Calculated properties

monoclinic In$_{4}$SiS$_{4}$ [Cc]
functional: hybrid DFT (HSE06)
theoretical least direct gap: 1.31 eV

SrTeS2 [P-421m]
functional: hybrid DFT (HSE06)
theoretical least direct gap: 2.11 eV

skutterudite-type NiP$_{3}$
functional: DFT (r2SCAN)
density: 4.25 g/cm³
energy above competing phases: -6 meV/atom
cohesive energy: 4.04 eV/atom
states at Fermi level: 0.48 per eV per atom
experimental value: density 4.19 g/cm³

MAX-phase GaTi$_{2}$N
functional: DFT (r2SCAN)
formation energy: -1.31 eV/atom

orthorhombic AlMgRbF$_{6}$ [Imma]
functional: r2SCAN, of the electrons alone, at long wavelengths
birefringence: 0.006
refractive index: 1.388

LiSi8 [P-43m]
functional: DFT (r2SCAN)
density: 2.32 g/cm³
energy above competing phases: 113 meV/atom
cohesive energy: 4.26 eV/atom
states at Fermi level: 0.28 per eV per atom

cubic InBF$_{4}$ [F-43m]
functional: r2SCAN+rVV10
formation energy: -2.65 eV/atom

tetragonal Al$_{2}$BaTe$_{4}$ [P4/nbm]
functional: r2SCAN+rVV10
density-of-states mass of the electrons: 0.32 mₑ
electron mass in the lightest direction: 0.30 mₑ
electron mass in the heaviest direction: 0.34 mₑ
electrons' distance to the next band at their edge: 1.17 eV
density-of-states mass of the holes: 1.77 mₑ
hole mass in the lightest direction: 0.72 mₑ

tetragonal Os$_{2}$NaSi$_{2}$ [I4/mmm]
functional: DFT (r2SCAN)
magnetic moment: 0.00 μB/atom

trigonal Pd$_{4}$Li$_{5}$ [P-3m1]
functional: DFT (PBEsol)
logarithmic mean energy of the phonons that couple: 14.1 meV
product of λ and the phonons' mean square energy: 122 meV²

HfZrTc4 [F-43m]
functional: DFT (r2SCAN)
energy above competing phases: 29 meV/atom
states at Fermi level: 1.10 per eV per atom

cubic In$_{3}$CuI$_{4}$ [I-43m]
functional: DFT (r2SCAN)
electronic permittivity: 7.68